First-principles data

rVV10 predicts that Ni4Au3In3 (space group P2/m) has a computed band gap of 0.0 eV.